Simulation summary

| Formula | Space group | System | Theory | Remark | Result |
|---|---|---|---|---|---|
| melt-quenched amorphous InGaZnO4 (quench rate 270 K/ps) | - | O atom (neighbours Ga at 1.84 Å (which has 4 O), Zn at 2.00 Å (4 O), In at 2.11 Å (5 O)), defect-free, quenched sample 1 | LAK ΔSCF on r²SCAN geometries | not checked against measurements; a learned potential made the glass | O 1s core-level binding energy shift relative to the O average in the defect-free film -0.40 eV |
| quartz (SiO2) | P3_221 | H_i defect, charge +1, atom: O with 1 H at 1.00 Å and 2 Si at 1.75 to 1.76 Å, 1.0 Å from the defect | HSE06 ΔSCF on r²SCAN geometries | such values missed their lab check | O 1s core-level shift relative to the perfect crystal 3.85 eV |